When a vacancy of Te next to interstitial H in ZnTe (F-43m) (charge +1, C2v symmetry, local vibrational mode: the 2nd highest of 4 found about its light atoms, a bend or wag of H across its bonds to Zn and Zn) is calculated with RPBE at r2SCAN's lattice, the harmonic vibrational frequency (64-site supercell, single k-point) is 741 cm^-1.
We ran r2SCAN ΔSCF on the sulfur–silicon complex (SAs–SiAs) in ZB GaAs (charge 0, atom: Ga with 1 Si at 2.37 Å, 2 As at 2.46 Å and 1 S at 2.54 Å, 2.4 Å from the defect) (remark: such values missed their lab check, which had only other elements; one k-point can split like atoms by about 0.3 eV) and found that its binding-energy shift of the Ga 2p photoemission peak from its position in the defect-free material is 0.02 eV, its initial-state Ga 2p binding-energy shift with respect to the pristine crystal is -0.01 eV and its final-state contribution to the Ga 2p core-level shift relative to the perfect crystal is 0.03 eV.
When the carbon–nitrogen complex (CS–NS) in 2H-WS2 (#194) (2H polytype, at the measured lattice, charge -1, C3v symmetry, local vibrational mode: the highest of 4, 2-fold degenerate) is calculated with DFT (PBEsol), the ω_harm is 742 cm^-1.
When the nitrogen–silicon complex (NO–SiIn) in bixbyite In2O3 (most favourable atomic arrangement for each defect charge) is calculated with DD-r2SCAN (remark: not checked against measurements), the lowest principal value of the force dipole tensor at defect charge q = +4, Fermi level at the top of the valence band (positive when it dilates the crystal) is 4.4 eV, the P_2 (principal elastic dipole components ordered P_1 ≤ P_2 ≤ P_3, positive = expansive), q = +4, E_F = E_VBM is 9.5 eV and the maximum principal elastic dipole, charge +4, E_F − E_VBM = 0 (positive for expansion) is 18.5 eV.
When dissociation of adsorbed SiBr3N(CH3)2 into SiBr2N(CH3)2* and Br* on Si-terminated Mo5Si3(110) is calculated with harmonic transition-state theory on RPBE//rev-vdW-DF2, the log10(k_rev/s⁻¹) at 300 °C, per site at unit coverages is -0.8 and the reactive sticking coefficient at 300 °C (log10) is -15.0.
When Ni_ads on free-standing monolayer puckered GeSe is calculated with hybrid DFT (HSE06) (remark: a charge is only barely stable), the upper end of the range of stable charges is 1 e and the lower limit of the stable charge-state range is -2 e.
We ran RPBE on r2SCAN geometries on Ir migration by the vacancy mechanism in TiAl3 (I4/mmm) (starting from Ir on Al's site and a vacancy of Al, whose lowest pair has Ir moved to Ti's site) (remark: not checked against measurements; the host rearranges differently round the pair and the lone vacancy) and found that its solute–vacancy binding energy (positive = attractive) is 0.35 eV.
We ran HSE06-D3(BJ)//r2SCAN+rVV10 with a ωB97M-V cluster correction on the reaction O-H* + ScCp3 → O-Sc(C5H5)2* + CpH (first ligand exchange) on (101)-oriented alpha-cristobalite SiO2 with a silanol number of 4.9 OH/nm2 (all single silanols) (A_cell = 1.63 nm²) (remark: r2SCAN+rVV10 missed its lab check on barriers) and found that its energy barrier relative to the adsorbed reactants is 0.40 eV, its ΔE_TS (vs. separated reactants) is -0.87 eV, its reverse activation energy relative to the adsorbed products is 0.95 eV and its overall kinetic barrier (largest E_later − E_earlier over all pairs of states, counting desorption) is 0.61 eV.
When an O atom (bonded to 2 Ga at 1.88 to 1.89 Å and 1 Zn at 1.94 Å; 3.2 Å from the defect's centre; 1.1 Å into the amorphous InGaZnO4 from the interface) at an O vacancy with added S (charge 0; 0.3 Å into the amorphous Al2O3 from the interface) in a stack of non-crystalline Al2O3 layer over a non-crystalline InGaZnO4 underlayer is calculated with r2SCAN ΔSCF on HSE06 geometries (remark: atoms' shifts narrowly missed their lab check; one small model of the interface; includes a wider rearrangement of the stack), the O 1s core-level shift with respect to the mean binding energy in the interior of a-InGaZnO4 without the defect is -0.62 eV.
We ran PBEsol (partly with r2SCAN force constants) + T-matrix on aluminum-site yttrium (YAl) in w-AlN (electrically neutral) (remark: not checked against measurements) and found that its lowest phonon scattering resonance frequency (sharp or broad) from phase-shift analysis is 3.6 THz.
We ran collision-limit rate theory on CCSD(T)//ωB97X-D3(BJ) on the gas-phase conversion of Sc(OH)Br2 to Sc(OH)2Br via protonolysis by H2O with release of HBr (remark: the same calculation in ωB97M-V missed its lab check on rates; no saddle was found, and the real rate may be far lower; the pair may be trapped as a complex) and found that its upper limit to log₁₀ k at 100 °C (high-pressure limit, k in cm³ molecule⁻¹ s⁻¹) is -14.4, its upper limit to log₁₀ k at 200 °C (high-pressure limit, k in cm³ molecule⁻¹ s⁻¹) is -13.2, its upper limit to log₁₀ k at 300 °C (high-pressure limit, k in cm³ molecule⁻¹ s⁻¹) is -12.4 and its upper limit to log₁₀ k at 400 °C (high-pressure limit, k in cm³ molecule⁻¹ s⁻¹) is -11.8.
When Sb on Mg's site in MgO (Fm-3m) (charge -1, no free-carrier scattering, 1e20 defects/cm³) is calculated with HSE06 (partly with r2SCAN force constants) + T-matrix and Boltzmann transport (remark: the same calculation in r2SCAN missed its lab check on dopants that give free carriers; the defect's scattering is probably a little low; may not be converged in the phonon mesh), the lattice thermal conductivity κ_L at room temperature including only the force-constant perturbation of the defect is 24.2 W/(m K).
We ran PBEsol on rescaled r2SCAN geometries on a freestanding 0.8-nm-diameter nanowire oriented along the [110] direction of OsAl (#221) (16-atom Al8Os8 repeat unit) (remark: partly reconstructed from the ideal cut; functionals differ widely on its moments; its moments gain little, and may vanish with more k-points) and found that its Fermi-level DOS per atom is 0.719 states/(eV atom).
We ran r2SCAN + harmonic transition-state theory on O vacancy near the amorphous SiO2/amorphous InGaZnO4 interface (0.8 Å into the amorphous InGaZnO4 from interface 1, total charge +2, reaction: among the atoms of H in the O vacancy + H on a nearby anion, a step that breaks Zn-O, Zn-O, O-H and Si-H and forms Ga-O, Zn-O, Zn-O, O-H and Si-H) (remark: one path at one site in one model; a more direct path may be much lower; an end point may not be fully relaxed; only one step of a longer route, starting from an intermediate; only H's modes are counted; no tunnelling; not checked against measurements) and found that its k_H/k_D for the reverse reaction at 125 °C is 2.9 and its k_H/k_D for the reverse reaction at 400 °C is 1.7.
When an O atom (bonded to 3 Hf at 2.01 to 2.22 Å; 2.9 Å from the defect's centre; 4.8 Å into the monoclinic HfO2(001) from the electrode's outer plane) at Cl on O's site (2.2 Å into the monoclinic HfO2(001) from the electrode's outer plane) in a stack of monoclinic HfO2(001) film with Ti3AlC(001) top and bottom electrodes is calculated with r2SCAN ΔSCF (remark: atoms' shifts narrowly missed their lab check; one small model of the interface; the stack's own moments are left out), the O 1s BE shift vs. the same atom without the defect is -0.27 eV.
We ran HISS on tin-site silver (AgSn) in cassiterite (SnO2) (net spin moment: 1 μB for charge 0, 2 μB for charge -1) (remark: from an extrapolated curve; such barriers missed their lab check, and real ones can be far lower) and found that its classical thermal barrier for hole capture from the 1D configuration-coordinate model, starting charge state -1 is 0.26 eV.
When the carbon–vacancy complex (CS–VS) in 2H-MoS2 (2H polytype, at the measured lattice, charge -1, Cs but nearly C3v symmetry, local vibrational mode: the 3rd highest of 3) is calculated with hybrid DFT (HSE06), the ω_harm is 540 cm^-1.
We ran DFT (PBEsol) on Mn on an Al site at the Σ7 (321)[-111] symmetric tilt grain boundary of CsCl-structured NiAl (one segregated atom for every 0.92 nm² of boundary) (remark: not checked against measurements) and found that its solute segregation energy to the energetically preferred site from a substitutional site in bulk NiAl (negative if bound) is -0.10 eV.
We ran rev-vdW-DF2 on solid Cr(C6H6FN)(CO)3 (C6H6FN has SMILES Nc1ccc(F)cc1) (molecular solid, space group: Pnma, formula units per primitive cell: 4) (remark: this method missed its lab check on differences between like compounds; this functional's sublimation energies depend on the pseudopotentials) and found that its magnitude of the static lattice energy (vibrations neglected) is 126.0 kJ/mol, its enthalpy of sublimation at 298 K is 119.4 kJ/mol, its crystal dissociation energy into unrelaxed monomers is 134.5 kJ/mol and its ΔE_relax (isolated molecule, crystal geometry → optimized geometry) is -8.5 kJ/mol.
We ran LAK on r2SCAN geometries on an O atom (of a hydroxyl; neighbours Ga at 1.94 Å (which has 4 O), Zn at 2.03 Å (4 O), Zn at 2.28 Å (5 O); H at 0.986 Å; 0.99 Å from the defect) at interstitial H (charge -1; as a hydroxyl; nearest metals Zn at 2.4 Å, Ga at 2.4 Å, Zn at 2.4 Å, Zn at 2.7 Å and Ga at 3.1 Å) in amorphous In-Ga-Zn oxide (In:Ga:Zn = 2:1:3) (remark: such values missed their lab check; a learned potential made the glass; it may ionize in a larger cell; metals trap two of the electrons, and in HSE06 such forms are almost never as stable as charge +1) and found that its ¹⁷O quadrupole coupling constant (C_Q) is -5.41 MHz and its quadrupole asymmetry parameter η is 0.43.
We ran DFT (PBEsol) on the Cu solute atom at the (111) surface of Co (#225) (unreconstructed vicinal (332) surface, close-packed B-type steps (triangular microfacet), terrace width 11.3 Å, Cu adatom in an fcc hollow site on the terrace, one per 7.3 Å of step length) and found that its Δz above the unrelaxed top layer of the terrace is 1.84 angstrom and its d_min(Cu-Co) is 2.36 angstrom.
We ran PBEsol ΔSCF on r2SCAN+rVV10 geometries on a surface O atom (bonded to H and 2 La; donating an H bond to O; 0.1 Å above the adsorbate-free surface's top heavy atom) beside the adsorbed product of the step O-Zr(NEtMe)3* + H2O → O-Zr(NEtMe)2(OH)* + HNEtMe (earlier: Zr(NEtMe)4 binds at O-H and loses NEtMe as HNEtMe) on hydroxyl-covered hexagonal La2O3(0001) bearing 10.0 OH groups per square nanometer (surface concentration Γ = 0.83 nm⁻²) (remark: its lab check passed, but had no case like this; one of several forms of this termination; the surface is metastable, as it has a lower form; the substrate's O line converged slowly; the product may have lower forms; a little less sure, as it converged slowly) and found that its O 1s binding energy shift relative to the substrate peak is 1.20 eV.
We ran r2SCAN+rVV10 on a lone Na adatom on Cl/Si(111) with every first-layer Si atom bearing one Cl (remark: may depend on the cell and k-mesh) and found that its nearest-neighbor Cl distance at the lowest-energy site is 2.61 angstrom, its z_ad − z_top(clean) at the lowest-energy site is 0.99 angstrom and its abs(μ_spin) on the adatom (Hirshfeld, lowest site) is 0.00 Bohr magnetons.
We ran r2SCAN-D4//ωB97X-D3(BJ) on the gas-phase dissociation SbCl2(NEtMe) → SbCl(NEtMe) + Cl (remark: not checked against measurements) and found that its bond dissociation energy at 0 K is 3.51 eV.